Calculated properties

Formula	Space group	System	Functional	Remark	Substitution energy [eV]
LaPS	Pnma, #62	Ge dopant on a P site, on 1 of 8 sublattice sites	optB88-vdW	doubtful: it includes the strain energy of another functional's geometry	0.96
In$_{6}$P$_{5}$As	Pm, #6	Se dopant on an As site, on 1 of 4 sublattice sites	HSE06	doubtful: it includes the strain energy of another functional's geometry	0.22
NaCaVO$_{4}$	Cmcm, #63	Zr dopant on a vanadium site, on 1 of 4 sublattice sites	PBEsol	-	1.84
GeSi$_{11}$	R3, #146	Sn dopant on a Ge site, on 1 of 4 sublattice sites	HSE06	doubtful: it includes the strain energy of another functional's geometry	0.53
GaSe	P-6m2	Sn substituting for Se (site 1 of 2), 1 in 16	SevenNet-l3i5+D3(BJ) (machine-learned potential)	-	1.85
V$_{2}$MoMn	Fm$\bar{3}$m, #225	Zn dopant on a Mn site, on 1 of 8 sublattice sites	PET-OMat-S (machine-learned potential)	-	0.77
Mg$_{2}$Hf$_{2}$Ti	I4/mmm, #139	Li dopant on a Mg site, on 1 of 10 sublattice sites	MACE-MPA-0 (machine-learned potential)	-	0.14
NbRh	Pmma, #51	Cd dopant on a Rh site (site 1 of 2), on 1 of 12 sublattice sites	r2SCAN	-	1.75
TaVO$_{5}$	Pnma, #62	H dopant on an O site (site 1 of 4), on 1 of 20 sublattice sites	PBEsol	-	4.24
cubic Laves phase TiCo$_{2}$	-	Ba dopant on a Ti site, on 1 of 8 sublattice sites	vdW-DF2	-	3.36
Au$_{4}$InSn$_{2}$	Pbam, #55	Ag dopant on an Au site (next to 2 Au, 2 In and 3 Sn), on 1 of 16 sublattice sites	MS1	doubtful: it includes the strain energy of another functional's geometry	0.44
Hf2Zr2CN	Cmmm	Cl substituting for N, 1 in 4	PBEsol	-	2.76
wolframite-type ScNbO$_{4}$	-	Hf dopant on a Nb site, on 1 of 4 sublattice sites	r2SCAN	doubtful	0.73
MgScSe$_{2}$	P$\bar{3}$m1, #164	Cl dopant on a Se site (next to 3 Mg and 3 Sc), on 1 of 18 sublattice sites	AM05	doubtful: it includes the strain energy of another functional's geometry	1.01
Ba$_{5}$Ta$_{4}$O$_{15}$	P$\bar{3}$m1, #164	Sn dopant on a Ta site (3-fold site), on 1 of 4 sublattice sites	PBEsol	-	7.09
Sr$_{2}$RhGa	R3m, #160	Sn dopant on a Ga site, on 1 of 7 sublattice sites	PBEsol	-	0.17
MgMnSn	P4/nmm, #129	Zn dopant on a Mg site, on 1 of 8 sublattice sites	PBEsol	-	0.36
LaIn2Sn	P4/mmm	Sr substituting for La, 1 in 8	r2SCAN	-	0.86
NiSe	R$\bar{3}$m, #166	Sb dopant on a Ni site, on 1 of 14 sublattice sites	optB88-vdW	doubtful: it includes the strain energy of another functional's geometry	1.26
SrAgIn	P31m	Pd substituting for Ag (next to 3 In and 6 Sr), 1 in 9	SevenNet-l3i5 (machine-learned potential)	-	-0.78
V$_{3}$Pd$_{2}$	I4/mmm, #139	Ti dopant on a vanadium site (13-fold site), on 1 of 15 sublattice sites	r2SCAN-L	doubtful: it includes the strain energy of another functional's geometry	-0.42
Pb$_{3}$Sn$_{3}$S$_{4}$Se$_{2}$	P$\bar{1}$, #2	Al dopant on a Sn site (next to 3 S and 3 Se), on 1 of 9 sublattice sites	PBEsol	-	-0.24
Hg$_{2}$Zn$_{4}$STe$_{5}$	P1, #1	Cu dopant on a Zn site (site 4 of 4), on 1 of 12 sublattice sites	PBEsol	-	1.08
IrGa4Al	I4/mcm	Li substituting for Ga, 1 in 16	HSE06	doubtful	-0.01
Ba$_{2}$Pt$_{4}$Ga$_{3}$Sb	C222, #21	Y dopant on a Ba site, on 1 of 6 sublattice sites	SevenNet-0 (machine-learned potential)	-	-0.34
Pt$_{9}$AgCu$_{2}$	P4/mmm, #123	In dopant on an Ag site, on 1 of 4 sublattice sites	SOGGA	doubtful: it includes the strain energy of another functional's geometry	-1.49
AlBAs2	P-4m2	Se substituting for As (next to 2 Al and 2 B), 1 in 16	r2SCAN	doubtful	0.72
Hf3ZrN2	C2/m	C substituting for N (next to 4 Hf and 2 Zr), 1 in 12	r2SCAN+rVV10	-	1.96
C-type Sc$_{2}$O$_{3}$	-	Br dopant on an O site, on 1 of 24 sublattice sites	TM	doubtful: it includes the strain energy of another functional's geometry	6.18
Mg$_{3}$Zr$_{2}$	R$\bar{3}$m, #166	Hf dopant on a Zr site, on 1 of 14 sublattice sites	r2SCAN	-	0.01
CaMgY2Au4	R-3m	Cd substituting for Ca, 1 in 4	rev-vdW-DF2	doubtful: it includes the strain energy of another functional's geometry	0.59
HfTa2Nb3N6	P-6m2	Ti substituting for Ta, 1 in 8	r2SCAN	-	-1.17